SiO₂ on strained Si₀.₇₅Ge₀.₂₅(001) lattice-matched in plane to Si, Si atom (bonded to 3 O at 1.63 to 1.64 Å and 1 Si at 2.27 Å; 1.1 Å from the defect's centre; 0.3 Å into the Si0.75Ge0.25 from the interface) at a regular Si-Si bond (charge 0; 1.4 Å into the Si0.75Ge0.25 from the interface) in a stack by PBEsol ΔSCF on HSE06 geometries (remark: atoms' shifts narrowly missed their lab check; one small model of the interface; the alloy is an ordered stand-in; atoms move off their sites; the frozen core made Si's shifts 12% too large in test molecules) => Si 2p CLS vs. the mean BE in the defect-free Si₀.₇₅Ge₀.₂₅ interior 2.38 eV, Si 2p binding energy shift due to initial-state effects, relative to the line averaged over the Si₀.₇₅Ge₀.₂₅ interior before the defect is introduced 1.23 eV, ΔEB(Si 2p), final-state component, referred to the average line inside the Si₀.₇₅Ge₀.₂₅ in the defect-free structure 1.15 eV